formula, symmetry, theory, remark, formation energy per atom [eV atom⁻¹]
intermetallic CrRh8, "I4/mmm, No. 139", PET-OMat-S (machine-learned potential), -, -0.06
intermetallic Y2LuSc3Pd6, "Immm, No. 71", optB88-vdW, doubtful: it includes the strain energy of another functional's geometry, -0.91